Relaxed structures from a DFT study of CoH(PF3)4 adsorbed on Co/Si-terminated CoSi(100) precovered with 5.1 CH3 per nm²

They can include metastable forms and reference structures, such as a clean host or a free molecule. Learned potentials proposed many of the starting structures, and made any amorphous part.

A slab (C8Co65F12H25P4Si64), relaxed in rev-vdW-DF2 with the first 64 atoms held:
178
Lattice="12.4992 0 0 0 12.4992 0 0 0 30" pbc="T T F"
Co 0 2.219 6
Co 6.25 2.219 6
Co 3.125 5.344 6
Co 9.374 5.344 6
Co 0 8.469 6
Co 6.25 8.469 6
Co 3.125 11.594 6
Co 9.374 11.594 6
Si 0.983 0 6.055
Si 7.232 0 6.055
Si 4.107 3.125 6.055
Si 10.357 3.125 6.055
Si 0.983 6.25 6.055
Si 7.232 6.25 6.055
Si 4.107 9.374 6.055
Si 10.357 9.374 6.055
Si 4.687 0.58 6.874
Si 10.937 0.58 6.874
Co 2.468 1.562 6.929
Co 8.718 1.562 6.929
Si 1.562 3.704 6.874
Si 7.812 3.704 6.874
Co 5.593 4.687 6.929
Co 11.842 4.687 6.929
Si 4.687 6.829 6.874
Si 10.937 6.829 6.874
Co 2.468 7.812 6.929
Co 8.718 7.812 6.929
Si 1.562 9.954 6.874
Si 7.812 9.954 6.874
Co 5.593 10.937 6.929
Co 11.842 10.937 6.929
Co 4.687 2.468 8.21
Co 10.937 2.468 8.21
Co 1.562 5.593 8.21
Co 7.812 5.593 8.21
Co 4.687 8.718 8.21
Co 10.937 8.718 8.21
Co 1.562 11.842 8.21
Co 7.812 11.842 8.21
Si 0.58 1.562 8.264
Si 6.829 1.562 8.264
Si 3.704 4.687 8.264
Si 9.954 4.687 8.264
Si 0.58 7.812 8.264
Si 6.829 7.812 8.264
Si 3.704 10.937 8.264
Si 9.954 10.937 8.264
Co 5.344 0 9.139
Co 11.594 0 9.139
Si 3.125 0.983 9.084
Si 9.374 0.983 9.084
Co 2.219 3.125 9.139
Co 8.469 3.125 9.139
Si 0 4.107 9.084
Si 6.25 4.107 9.084
Co 5.344 6.25 9.139
Co 11.594 6.25 9.139
Si 3.125 7.232 9.084
Si 9.374 7.232 9.084
Co 2.219 9.374 9.139
Co 8.469 9.374 9.139
Si 0 10.357 9.084
Si 6.25 10.357 9.084
Co 0.019 2.228 10.414
Co 6.269 2.228 10.414
Co 3.144 5.353 10.414
Co 9.394 5.352 10.414
Co 0.018 8.477 10.415
Co 6.268 8.477 10.414
Co 3.144 11.602 10.414
Co 9.393 11.602 10.414
Si 4.109 3.121 10.485
Si 10.358 3.121 10.485
Si 0.984 6.246 10.485
Si 7.233 6.245 10.484
Si 4.108 9.371 10.485
Si 10.358 9.37 10.487
Si 0.984 12.496 10.484
Si 7.234 12.496 10.485
Si 4.707 0.556 11.319
Si 10.956 0.555 11.319
Co 2.486 1.522 11.348
Co 8.736 1.521 11.349
Si 1.583 3.682 11.318
Si 7.832 3.679 11.32
Co 5.61 4.646 11.349
Co 11.86 4.647 11.349
Si 4.706 6.805 11.319
Si 10.957 6.806 11.32
Co 2.486 7.772 11.349
Co 8.735 7.771 11.348
Si 1.582 9.93 11.319
Si 7.831 9.931 11.318
Co 5.61 10.897 11.348
Co 11.86 10.896 11.35
Co 4.718 2.483 12.561
Co 10.967 2.482 12.561
Co 1.592 5.609 12.562
Co 7.841 5.606 12.56
Co 4.716 8.734 12.562
Co 10.965 8.732 12.565
Co 1.593 11.858 12.56
Co 7.842 11.857 12.562
Si 0.566 1.562 12.789
Si 6.815 1.56 12.791
Si 3.691 4.687 12.791
Si 9.939 4.683 12.79
Si 0.564 7.808 12.793
Si 6.812 7.811 12.783
Si 3.69 10.934 12.791
Si 9.939 10.935 12.794
Co 2.237 3.058 13.419
Co 8.483 3.057 13.423
Co 5.36 6.184 13.422
Co 11.604 6.182 13.424
Co 2.234 9.307 13.422
Co 8.48 9.309 13.421
Co 5.358 12.433 13.422
Co 11.611 12.435 13.421
Si 3.254 0.929 13.584
Si 9.505 0.928 13.587
Si 0.134 4.052 13.58
Si 6.379 4.053 13.586
Si 3.255 7.179 13.586
Si 9.497 7.176 13.579
Si 0.131 10.304 13.581
Si 6.377 10.305 13.585
H 2.198 2.735 15.215
H 8.448 2.729 15.222
H 11.561 5.84 15.217
H 5.326 5.862 15.218
C 8.815 7.905 15.238
H 2.192 8.976 15.221
H 8.409 8.99 15.198
C 11.995 11.044 15.248
H 5.316 12.115 15.213
H 11.585 12.126 15.21
C 2.613 1.657 15.258
C 8.867 1.652 15.263
C 5.74 4.783 15.259
C 11.996 4.77 15.255
C 2.616 7.902 15.263
C 5.741 11.04 15.257
H 1.797 1.07 15.703
H 8.054 1.062 15.71
H 4.923 4.197 15.705
H 11.191 4.17 15.701
H 1.804 7.308 15.707
H 7.984 7.322 15.659
H 4.932 10.45 15.713
H 11.174 10.464 15.687
H 3.467 1.733 15.948
H 0.352 4.856 15.943
H 9.657 7.969 15.941
H 0.347 11.114 15.942
H 6.598 11.126 15.941
H 9.721 1.729 15.952
H 6.593 4.858 15.95
H 3.47 7.981 15.952
F 11.825 8.098 16.939
F 9.948 5.501 17.64
F 9.527 10.687 17.552
F 7.482 9.558 18.032
F 7.742 6.205 18.209
P 11.73 8.235 18.503
F 0.095 9.538 18.669
P 8.903 9.777 18.685
P 9.208 6.295 18.788
F 0.331 7.177 18.883
Co 9.889 8.129 19.455
F 8.489 10.93 19.679
F 9.085 5.113 19.826
H 8.599 8.038 20.199
P 10.544 8.259 21.408
F 12.076 8.429 21.754
F 9.982 9.421 22.312
F 10.227 7.066 22.388

A slab (C8Co65F12H25P4Si64), relaxed in rev-vdW-DF2 with the first 64 atoms held:
178
Lattice="12.4992 0 0 0 12.4992 0 0 0 30" pbc="T T F"
Co 0 2.219 6
Co 6.25 2.219 6
Co 3.125 5.344 6
Co 9.374 5.344 6
Co 0 8.469 6
Co 6.25 8.469 6
Co 3.125 11.594 6
Co 9.374 11.594 6
Si 0.983 0 6.055
Si 7.232 0 6.055
Si 4.107 3.125 6.055
Si 10.357 3.125 6.055
Si 0.983 6.25 6.055
Si 7.232 6.25 6.055
Si 4.107 9.374 6.055
Si 10.357 9.374 6.055
Si 4.687 0.58 6.874
Si 10.937 0.58 6.874
Co 2.468 1.562 6.929
Co 8.718 1.562 6.929
Si 1.562 3.704 6.874
Si 7.812 3.704 6.874
Co 5.593 4.687 6.929
Co 11.842 4.687 6.929
Si 4.687 6.829 6.874
Si 10.937 6.829 6.874
Co 2.468 7.812 6.929
Co 8.718 7.812 6.929
Si 1.562 9.954 6.874
Si 7.812 9.954 6.874
Co 5.593 10.937 6.929
Co 11.842 10.937 6.929
Co 4.687 2.468 8.21
Co 10.937 2.468 8.21
Co 1.562 5.593 8.21
Co 7.812 5.593 8.21
Co 4.687 8.718 8.21
Co 10.937 8.718 8.21
Co 1.562 11.842 8.21
Co 7.812 11.842 8.21
Si 0.58 1.562 8.264
Si 6.829 1.562 8.264
Si 3.704 4.687 8.264
Si 9.954 4.687 8.264
Si 0.58 7.812 8.264
Si 6.829 7.812 8.264
Si 3.704 10.937 8.264
Si 9.954 10.937 8.264
Co 5.344 0 9.139
Co 11.594 0 9.139
Si 3.125 0.983 9.084
Si 9.374 0.983 9.084
Co 2.219 3.125 9.139
Co 8.469 3.125 9.139
Si 0 4.107 9.084
Si 6.25 4.107 9.084
Co 5.344 6.25 9.139
Co 11.594 6.25 9.139
Si 3.125 7.232 9.084
Si 9.374 7.232 9.084
Co 2.219 9.374 9.139
Co 8.469 9.374 9.139
Si 0 10.357 9.084
Si 6.25 10.357 9.084
Co 0.019 2.228 10.414
Co 6.268 2.227 10.414
Co 3.143 5.352 10.414
Co 9.393 5.353 10.414
Co 0.019 8.477 10.414
Co 6.269 8.477 10.414
Co 3.144 11.602 10.414
Co 9.393 11.602 10.415
Si 4.108 3.121 10.486
Si 10.358 3.121 10.485
Si 0.984 6.245 10.485
Si 7.233 6.246 10.485
Si 4.109 9.37 10.484
Si 10.358 9.37 10.485
Si 0.984 12.496 10.485
Si 7.233 12.495 10.485
Si 4.707 0.556 11.32
Si 10.958 0.555 11.319
Co 2.486 1.522 11.35
Co 8.735 1.522 11.347
Si 1.582 3.68 11.321
Si 7.831 3.682 11.317
Co 5.61 4.646 11.349
Co 11.86 4.647 11.349
Si 4.707 6.804 11.319
Si 10.956 6.805 11.32
Co 2.486 7.77 11.348
Co 8.735 7.771 11.349
Si 1.583 9.93 11.318
Si 7.832 9.93 11.319
Co 5.611 10.896 11.349
Co 11.861 10.896 11.349
Co 4.716 2.483 12.563
Co 10.967 2.483 12.56
Co 1.592 5.608 12.563
Co 7.842 5.609 12.562
Co 4.717 8.73 12.559
Co 10.966 8.732 12.561
Co 1.592 11.858 12.56
Co 7.841 11.858 12.563
Si 0.565 1.559 12.793
Si 6.813 1.561 12.79
Si 3.689 4.684 12.791
Si 9.94 4.688 12.79
Si 0.565 7.81 12.79
Si 6.814 7.808 12.791
Si 3.689 10.936 12.787
Si 9.939 10.932 12.791
Co 2.233 3.058 13.424
Co 8.485 3.063 13.419
Co 5.358 6.182 13.423
Co 11.608 6.184 13.424
Co 2.238 9.307 13.418
Co 8.482 9.307 13.422
Co 5.358 12.433 13.424
Co 11.606 12.43 13.423
Si 3.253 0.929 13.588
Si 9.501 0.929 13.573
Si 0.128 4.053 13.586
Si 6.379 4.054 13.585
Si 3.254 7.177 13.585
Si 9.504 7.18 13.588
Si 0.134 10.3 13.579
Si 6.376 10.3 13.582
C 8.851 1.683 15.231
H 2.198 2.732 15.222
H 8.449 2.77 15.197
H 5.32 5.855 15.219
H 11.571 5.861 15.216
H 2.2 8.986 15.214
H 8.444 8.987 15.218
H 5.31 12.099 15.217
H 11.564 12.084 15.219
C 2.614 1.654 15.264
C 5.742 4.779 15.261
C 11.983 4.781 15.258
C 2.615 7.908 15.258
C 8.867 7.912 15.264
C 5.716 11.017 15.251
C 12.001 11.015 15.256
H 1.799 1.067 15.71
H 8.026 1.101 15.664
H 4.93 4.188 15.709
H 11.164 4.197 15.701
H 1.8 7.322 15.705
H 8.056 7.321 15.715
H 4.89 10.43 15.68
H 11.199 10.411 15.702
H 9.704 1.749 15.921
H 6.596 4.858 15.949
H 3.47 7.985 15.947
H 9.723 7.993 15.95
H 0.358 11.103 15.941
H 3.469 1.729 15.953
H 0.335 4.853 15.952
H 6.559 11.08 15.953
F 8.995 11.429 16.842
F 11.685 0.803 17.695
F 6.344 0.888 17.696
F 7.382 3.012 18.033
F 10.811 2.968 18.181
P 8.993 11.426 18.414
F 7.786 10.441 18.635
F 10.168 10.406 18.64
P 7.284 1.607 18.746
P 10.809 1.517 18.802
Co 9.016 0.722 19.451
F 6.173 1.995 19.797
F 11.953 1.752 19.862
H 9.037 2 20.222
P 8.962 12.487 21.38
F 8.922 10.933 21.667
F 7.77 0.417 22.318
F 10.138 0.363 22.361

A slab (C8Co65F12H25P4Si64), relaxed in rev-vdW-DF2 with the first 64 atoms held:
178
Lattice="12.4992 0 0 0 12.4992 0 0 0 30" pbc="T T F"
Co 0 2.219 6
Co 6.25 2.219 6
Co 3.125 5.344 6
Co 9.374 5.344 6
Co 0 8.469 6
Co 6.25 8.469 6
Co 3.125 11.594 6
Co 9.374 11.594 6
Si 0.983 0 6.055
Si 7.232 0 6.055
Si 4.107 3.125 6.055
Si 10.357 3.125 6.055
Si 0.983 6.25 6.055
Si 7.232 6.25 6.055
Si 4.107 9.374 6.055
Si 10.357 9.374 6.055
Si 4.687 0.58 6.874
Si 10.937 0.58 6.874
Co 2.468 1.562 6.929
Co 8.718 1.562 6.929
Si 1.562 3.704 6.874
Si 7.812 3.704 6.874
Co 5.593 4.687 6.929
Co 11.842 4.687 6.929
Si 4.687 6.829 6.874
Si 10.937 6.829 6.874
Co 2.468 7.812 6.929
Co 8.718 7.812 6.929
Si 1.562 9.954 6.874
Si 7.812 9.954 6.874
Co 5.593 10.937 6.929
Co 11.842 10.937 6.929
Co 4.687 2.468 8.21
Co 10.937 2.468 8.21
Co 1.562 5.593 8.21
Co 7.812 5.593 8.21
Co 4.687 8.718 8.21
Co 10.937 8.718 8.21
Co 1.562 11.842 8.21
Co 7.812 11.842 8.21
Si 0.58 1.562 8.264
Si 6.829 1.562 8.264
Si 3.704 4.687 8.264
Si 9.954 4.687 8.264
Si 0.58 7.812 8.264
Si 6.829 7.812 8.264
Si 3.704 10.937 8.264
Si 9.954 10.937 8.264
Co 5.344 0 9.139
Co 11.594 0 9.139
Si 3.125 0.983 9.084
Si 9.374 0.983 9.084
Co 2.219 3.125 9.139
Co 8.469 3.125 9.139
Si 0 4.107 9.084
Si 6.25 4.107 9.084
Co 5.344 6.25 9.139
Co 11.594 6.25 9.139
Si 3.125 7.232 9.084
Si 9.374 7.232 9.084
Co 2.219 9.374 9.139
Co 8.469 9.374 9.139
Si 0 10.357 9.084
Si 6.25 10.357 9.084
Co 0.018 2.227 10.414
Co 6.269 2.228 10.414
Co 3.144 5.352 10.415
Co 9.393 5.352 10.414
Co 0.019 8.477 10.414
Co 6.268 8.477 10.414
Co 3.144 11.601 10.414
Co 9.393 11.602 10.414
Si 4.109 3.122 10.485
Si 10.358 3.121 10.485
Si 0.984 6.245 10.486
Si 7.233 6.246 10.484
Si 4.109 9.37 10.486
Si 10.358 9.371 10.485
Si 0.983 12.494 10.484
Si 7.234 12.495 10.486
Si 4.709 0.556 11.317
Si 10.956 0.555 11.32
Co 2.486 1.521 11.346
Co 8.736 1.522 11.349
Si 1.581 3.68 11.319
Si 7.832 3.681 11.319
Co 5.611 4.647 11.349
Co 11.86 4.647 11.348
Si 4.707 6.805 11.32
Si 10.956 6.806 11.318
Co 8.735 7.772 11.348
Si 1.582 9.928 11.32
Si 7.831 9.931 11.32
Co 5.611 10.896 11.35
Co 11.86 10.896 11.349
Co 2.486 7.77 11.35
Co 4.717 2.484 12.562
Co 10.965 2.484 12.562
Co 1.591 5.606 12.563
Co 7.842 5.609 12.56
Co 4.716 8.732 12.563
Co 10.966 8.733 12.562
Co 1.591 11.855 12.559
Co 7.842 11.858 12.562
Si 0.562 1.56 12.785
Si 6.815 1.561 12.792
Si 3.689 4.684 12.794
Si 9.939 4.686 12.788
Si 0.565 7.81 12.79
Si 6.814 7.811 12.79
Si 3.69 10.932 12.791
Si 9.939 10.935 12.792
Co 2.229 3.055 13.421
Co 8.485 3.058 13.422
Co 5.36 6.183 13.423
Co 11.607 6.185 13.422
Co 2.233 9.306 13.423
Co 8.483 9.309 13.422
Co 5.359 12.433 13.421
Co 11.609 12.433 13.423
Si 3.255 0.923 13.568
Si 9.504 0.929 13.588
Si 0.126 4.055 13.586
Si 6.382 4.054 13.581
Si 3.254 7.176 13.588
Si 9.502 7.179 13.583
Si 0.129 10.303 13.586
Si 6.378 10.304 13.587
C 2.601 1.643 15.237
H 2.153 2.707 15.203
H 8.448 2.736 15.219
H 5.327 5.864 15.215
H 11.553 5.875 15.204
H 2.196 8.973 15.225
H 8.446 8.983 15.218
H 5.321 12.113 15.215
H 11.577 12.112 15.219
C 8.866 1.659 15.262
C 5.747 4.787 15.253
C 11.978 4.798 15.252
C 2.613 7.896 15.265
C 8.863 7.905 15.258
C 5.739 11.036 15.259
C 11.991 11.033 15.26
H 1.805 1.025 15.676
H 8.051 1.073 15.712
H 4.934 4.195 15.692
H 11.166 4.211 15.704
H 1.797 7.305 15.706
H 8.049 7.317 15.705
H 11.174 10.448 15.707
H 4.923 10.451 15.709
H 3.461 1.733 15.916
H 0.331 4.886 15.94
H 6.6 4.861 15.944
H 9.718 7.982 15.948
H 6.592 11.116 15.95
H 9.721 1.738 15.951
H 3.466 7.971 15.956
H 0.345 11.109 15.95
F 2.718 4.53 16.984
F 0.194 2.588 17.633
F 5.428 2.405 17.656
F 4.418 0.284 18.065
F 0.979 0.394 18.152
P 2.856 4.434 18.547
P 4.527 1.702 18.749
F 4.131 5.338 18.721
P 1.009 1.848 18.767
F 1.763 5.498 18.932
Co 2.805 2.583 19.482
F 5.674 1.341 19.771
F 12.322 1.654 19.79
H 2.75 1.273 20.195
P 2.858 3.21 21.448
F 2.974 4.74 21.823
F 4.012 2.667 22.375
F 1.649 2.842 22.39

A slab (C8Co65F12H25P4Si64), relaxed in rev-vdW-DF2 with the first 64 atoms held:
178
Lattice="12.4992 0 0 0 12.4992 0 0 0 30" pbc="T T F"
Co 0 2.219 6
Co 6.25 2.219 6
Co 3.125 5.344 6
Co 9.374 5.344 6
Co 0 8.469 6
Co 6.25 8.469 6
Co 3.125 11.594 6
Co 9.374 11.594 6
Si 0.983 0 6.055
Si 7.232 0 6.055
Si 4.107 3.125 6.055
Si 10.357 3.125 6.055
Si 0.983 6.25 6.055
Si 7.232 6.25 6.055
Si 4.107 9.374 6.055
Si 10.357 9.374 6.055
Si 4.687 0.58 6.874
Si 10.937 0.58 6.874
Co 2.468 1.562 6.929
Co 8.718 1.562 6.929
Si 1.562 3.704 6.874
Si 7.812 3.704 6.874
Co 5.593 4.687 6.929
Co 11.842 4.687 6.929
Si 4.687 6.829 6.874
Si 10.937 6.829 6.874
Co 2.468 7.812 6.929
Co 8.718 7.812 6.929
Si 1.562 9.954 6.874
Si 7.812 9.954 6.874
Co 5.593 10.937 6.929
Co 11.842 10.937 6.929
Co 4.687 2.468 8.21
Co 10.937 2.468 8.21
Co 1.562 5.593 8.21
Co 7.812 5.593 8.21
Co 4.687 8.718 8.21
Co 10.937 8.718 8.21
Co 1.562 11.842 8.21
Co 7.812 11.842 8.21
Si 0.58 1.562 8.264
Si 6.829 1.562 8.264
Si 3.704 4.687 8.264
Si 9.954 4.687 8.264
Si 0.58 7.812 8.264
Si 6.829 7.812 8.264
Si 3.704 10.937 8.264
Si 9.954 10.937 8.264
Co 5.344 0 9.139
Co 11.594 0 9.139
Si 3.125 0.983 9.084
Si 9.374 0.983 9.084
Co 2.219 3.125 9.139
Co 8.469 3.125 9.139
Si 0 4.107 9.084
Si 6.25 4.107 9.084
Co 5.344 6.25 9.139
Co 11.594 6.25 9.139
Si 3.125 7.232 9.084
Si 9.374 7.232 9.084
Co 2.219 9.374 9.139
Co 8.469 9.374 9.139
Si 0 10.357 9.084
Si 6.25 10.357 9.084
Co 0.019 2.228 10.414
Co 6.269 2.227 10.414
Co 3.144 5.353 10.414
Co 9.394 5.352 10.414
Co 0.018 8.477 10.415
Co 6.268 8.477 10.414
Co 3.144 11.602 10.414
Co 9.393 11.602 10.414
Si 4.109 3.121 10.485
Si 10.358 3.121 10.485
Si 0.984 6.246 10.485
Si 7.233 6.245 10.484
Si 4.108 9.371 10.485
Si 10.358 9.37 10.487
Si 0.984 12.495 10.484
Si 7.234 12.495 10.485
Si 4.707 0.556 11.319
Si 10.956 0.555 11.319
Co 2.486 1.522 11.348
Co 8.736 1.521 11.349
Si 1.583 3.681 11.318
Si 7.832 3.679 11.32
Co 5.61 4.646 11.349
Co 11.861 4.646 11.349
Si 4.706 6.805 11.319
Si 10.957 6.805 11.32
Co 2.486 7.772 11.349
Co 8.735 7.771 11.348
Si 1.582 9.93 11.32
Si 7.831 9.931 11.318
Co 5.61 10.897 11.348
Co 11.86 10.896 11.35
Co 4.718 2.483 12.561
Co 10.967 2.482 12.56
Co 1.592 5.609 12.561
Co 7.841 5.606 12.559
Co 4.716 8.734 12.562
Co 10.965 8.732 12.565
Co 1.593 11.858 12.56
Co 7.842 11.857 12.562
Si 0.566 1.562 12.789
Si 6.815 1.56 12.791
Si 3.691 4.686 12.791
Si 9.939 4.683 12.79
Si 0.564 7.808 12.793
Si 6.812 7.811 12.783
Si 3.69 10.934 12.791
Si 9.939 10.935 12.794
Co 2.237 3.058 13.419
Co 8.483 3.057 13.423
Co 5.36 6.184 13.422
Co 11.605 6.181 13.424
Co 2.233 9.307 13.423
Co 8.48 9.308 13.421
Co 5.358 12.433 13.422
Co 11.611 12.434 13.421
Si 3.254 0.928 13.584
Si 9.505 0.928 13.587
Si 0.134 4.052 13.58
Si 6.379 4.053 13.586
Si 3.255 7.179 13.586
Si 9.497 7.175 13.578
Si 0.131 10.303 13.582
Si 6.377 10.305 13.585
H 2.198 2.734 15.215
H 8.448 2.729 15.222
H 11.561 5.839 15.217
H 5.326 5.861 15.218
C 8.816 7.9 15.238
H 2.192 8.976 15.222
H 8.41 8.984 15.2
C 11.994 11.043 15.25
H 5.316 12.115 15.213
H 11.584 12.125 15.21
C 2.614 1.656 15.258
C 8.867 1.653 15.263
C 5.74 4.782 15.259
C 11.997 4.769 15.254
C 2.616 7.902 15.263
C 5.741 11.04 15.257
H 1.798 1.07 15.703
H 8.054 1.062 15.71
H 4.923 4.197 15.705
H 11.191 4.169 15.7
H 1.804 7.308 15.707
H 7.986 7.315 15.659
H 4.933 10.45 15.713
H 11.173 10.462 15.688
H 3.467 1.732 15.948
H 0.352 4.855 15.943
H 9.658 7.962 15.941
H 0.346 11.113 15.943
H 6.598 11.126 15.941
H 9.722 1.73 15.951
H 6.592 4.857 15.951
H 3.47 7.981 15.952
F 11.823 8.087 16.958
F 9.477 10.643 17.529
F 9.995 5.464 17.672
F 7.446 9.488 18.01
F 7.769 6.141 18.195
P 11.713 8.238 18.519
F 0.053 9.558 18.679
P 8.86 9.735 18.667
P 9.223 6.259 18.798
F 0.329 7.204 18.919
Co 9.866 8.109 19.457
F 8.424 10.891 19.649
F 9.099 5.086 19.846
H 8.571 8.001 20.19
P 10.5 8.266 21.415
F 12.025 8.47 21.776
F 9.905 9.423 22.305
F 10.198 7.074 22.402
